First-principles data

compound & symmetry & case & functional & remark & result \\
\hline
amorphous HfO2 with 6.7 OH/nm² & - & reaction Ru(C6H6)(chd) → Ru(C6H6)* + chd (Ru(C6H6)(chd) = (benzene)(1,3-cyclohexadiene)ruthenium), 1.19 nm² cell & HSE06-D3(BJ)//r2SCAN+rVV10 & not checked against measurements; one patch of a glass that a learned potential made & reaction energy from the separated reactants to the adsorbed products 0.72 eV; net reaction energy with reactants and products at infinite separation 1.65 eV; E_des of the gaseous product 0.93 eV \\
H-terminated Si(111) & - & reaction Si3H8(g) + H* → SiH3* + Si2H6(g) (exchange with a surface group; the molecule's Si atom gives one of its own H atoms to the leaving group, and takes the surface's) at a surface Si atom, 1.15 nm² cell & RPBE//r2SCAN+rVV10 & not checked against measurements; a higher saddle may lie on the way & activation energy from the adsorbed state 1.86 eV; relative energy of the transition state (zero = separated reactants) 2.06 eV; reverse activation energy from the adsorbed products 1.91 eV; effective energy barrier including the desorption step (largest climb from any state to any later state) 2.06 eV \\
(101) surface of α-cristobalite SiO2 with a single-silanol density of 4.9 nm⁻² & - & N atom (in Cl3H2MoN; bonded to 2 H and Mo) of the adsorbed product of the step O-MoCl4* + NH3 → O-MoCl3(NH2)* + HCl (earlier: MoCl5 binds at O-H and loses Cl as HCl), coverage 0.61 per nm² & r2SCAN ΔSCF on r2SCAN+rVV10 geometries & not checked against measurements; the product may have lower forms & XPS chemical shift of N 1s vs. N bonded to 3 H in NH3(g) -1.07 eV; N 1s CLS in the initial-state approximation, relative to N bonded to 3 H in an isolated NH3 molecule 1.94 eV; final-state contribution to the N 1s core-level shift relative to N bonded to 3 H in gas-phase NH3 -3.01 eV \\
amorphous Al2O3 with 7.2 OH/nm² & - & reaction [CH3O3S]* + MoCl5 → Cl* + [CH3O3S]MoCl4 at a full inhibitor layer of methanesulfonic acid (bound by MeSO3H + OH* → CH3SO3* + H2O; 3.6 per nm²), less one molecule per cell,, 1.11 nm² cell & HSE06-D3(BJ)//r2SCAN+rVV10 & not checked against measurements; in the adsorbed product the ligand only bridges to the surface; one patch of a glass that a learned potential made; the slab has a lower form & reaction energy from the separated reactants to the adsorbed products -0.54 eV \\
[RuO2F(OH)(H2O)](aq) & - & trigonal bipyramidal, triplet & ωB97M-V/SMD//B3LYP-D4 with no outer waters & - & ruthenium–fluorine Wiberg bond order (WBO) 0.45; Ru–oxo Wiberg bond index 1.50; Wiberg index W_Ru–OH 0.70; Ru–OH2 Wiberg bond index 0.29 \\
InGaZnO4 in a low-density amorphous state at 4.75 g/cm³ & - & O atom (neighbours Ga at 1.81 Å (which has 3 O), Ga at 1.91 Å (4 O), In at 2.22 Å (5 O); 3.14 Å from the defect) at an O vacancy (charge +2; the missing O was bonded to 1 In and 1 Ga; nearest metals In at 2.4 Å, Ga at 2.5 Å, In at 3.0 Å, Ga at 3.3 Å and Zn at 3.3 Å) & r2SCAN ΔSCF & not checked against measurements; a learned potential made the glass; includes a lasting rearrangement of the glass; without the cell's charged background, about 0.2 eV higher per unit of positive charge & O 1s XPS binding energy shift vs. the mean over O atoms in the defect-free film 1.11 eV \\
clean RuAl(110) & - & I atom (bonded to H, and to 2 Ru of the surface) of intact adsorbed HI, coverage 1.00 per nm² & PBEsol ΔSCF on r2SCAN+rVV10 geometries & not checked against measurements; at best metastable, as a reacted form is lower & I 3d5/2 binding energy shift relative to I bonded to H in gas-phase HI (work function of the adsorbate-free surface added) -1.80 eV \\
an isolated pair of neutral Li and Be atoms & - & lowest electronic state found, classical scattering by the repulsive part of the potential, by centre-of-mass energy & scalar-relativistic ωB97M-V & not checked against measurements & elastic momentum-transfer cross section Q_m at 100 eV 0.693 Å²; elastic momentum-transfer cross section Q_m at 300 eV 0.269 Å²; elastic momentum-transfer cross section Q_m at 1000 eV 0.0690 Å² \\
wurtzite CoO(0001) with 5.7 bridging OH per nm² (a model of cobalt's native oxide) & - & MoCl5 adsorbed on a full inhibitor layer of acetic acid (bound by AcOH + OH* → C2H3O2* + H2O; 5.7 per nm²), 1.40 nm² cell & r2SCAN+rVV10 & not checked against measurements; its electronic state is in doubt; the adsorbed precursor is ionized, so this holds only at about one per cell & molecular adsorption energy (negative if bound) -0.95 eV \\
Te-doped GaN (P63mc, 2.08% of N sites substituted, 9.2×10²⁰ cm⁻³) & - & periodic array of neutral dopants, at the undoped r2SCAN lattice, no spin-orbit coupling & TASK on r2SCAN geometries & not checked against measurements & electron–dopant coupling strength (RMS matrix element × cell volume, Δk = 0.61 Å⁻¹, 1.21 eV from the CB edge) 120 eV Å³ \\
perovskite BaTiO3 with 1 Ba for Ti and 1 O vacancy in 8 formula units & - & lowest arrangement found, stress-free & HSE06 on r2SCAN+rVV10 geometries & not checked against measurements & energy relative to 0.875 perovskite BaTiO3 + 0.25 rock-salt BaO 130.0 meV per formula unit \\
zinc-blende SiGe & F-43m & interstitial F paired with a Si vacancy, an ordered alloy, net spin 1 μB at charge 0 and 2 μB at charge -1 & DD-r2SCAN & the same atoms are lower as another defect; the spin is unsure & ΔQ (0/-1) 2.39 amu^½ Å; max. atomic displacement, 0/-1 0.13 angstrom \\